Crystal, Symmetry, Theory, Standard deviation of the nitrogen adsorption energy over the BEEF-vdW ensemble [eV]
(001)-oriented Ba32Ga12O surface, P1, the study of adsorption in BEEF-vdW (on RPBE's structures), 0.60
(101)-oriented NdNiAl surface, Pnma, the study of adsorption in BEEF-vdW (on RPBE's structures), 0.34